First-principles data

1. CaGa₂Ge₂ (P-3m1, no. 164): r²SCAN magnetic moment per atom 0.00 μB/atom
2. AlOBr (aluminum oxide bromide) (Pmmn, no. 59): r²SCAN+D4 magnetic moment per atom 0.00 μB/atom